Calculated properties

A boron-for-silicon substitution complexed with a tin-for-silicon substitution (B_Si–Sn_Si) in alpha-quartz SiO2 (P3221) (charge -1, atom: O with 1 B at 1.48 Å and 1 Sn at 1.89 Å, 1.5 Å from the defect) was studied in r2SCAN, where its Bader charge of O (ground state) equals -1.34 e and its change in the Bader charge of O (from the perfect crystal) equals 0.28 e. Within r²SCAN on r²SCAN+rVV10 geometries, a surface O atom (bonded to 3 Hf; 2.0 Å below the surface's top heavy atom; one of 3 alike) of hydroxylated monoclinic HfO2(-111), with 2.3 terminal OH and 2.3 bridging OH per nm² is found to have a Bader charge of O (ground state) of -1.29 e and a Bader charge of O (with the core hole, counting its charge) of -0.79 e.